tetragonal SnIn (P4/mmm, #123) | HSE | volume: 27.4 Å³ per atom
orthorhombic ordered Cd0.5Hg0.25Zn0.25Se (Pmm2, #25) | r²SCAN | energy of formation: -0.64 eV per atom
rhombohedral LiNaCsAs (R3m, #160) | HSE | volume: 32.8 Å³ per atom
tetragonal Mn3Al2Nb (P4/mmm, #123) | LDA | volume: 12.7 Å³ per atom
monoclinic TaWNb2C4 (Cm, #8) | r2SCAN+SOC | volume: 11.3 Å³ per atom
NaCl-type scandium monoselenide, -0.75% (110) biaxial strain | HSE (remark: without LO-TO splitting) | top optical phonon: 259 cm⁻¹
delafossite CuScO2 (R-3m, #166), uniaxially strained by -3.6% along [0001], zero transverse strain | rigid-ion Morse (force field) | energy relative to the unstrained cell: 29.71 meV/atom | uniaxial stress, positive in tension: -21.85 GPa
rhombohedral NiLa2Ba (R3m, #160) | HSE | lowest optical phonon at the zone centre (negative if imaginary): 25.97 cm⁻¹
SrZnO2 (R-3m) | vdW-DF | energy of formation: -2.31 eV per atom
monoclinic In2TlCsI4 (P2/m, #10), uniaxial strain ε = +0.5% along [010] | r²SCAN (remark: without LO-TO splitting) | top optical phonon: 77 cm⁻¹
Ba2La4S5O3 (Cm) | r²SCAN (remark: doubtful: the cell and its end members may not have kept one structure) | energy of mixing from BaLa2O4 and BaLa2S4 in the Fd-3m structure: 25.80 meV/atom
monoclinic Ba2SiSe5 (Cm, #8) | r²SCAN | calculated band gap: 1.29 eV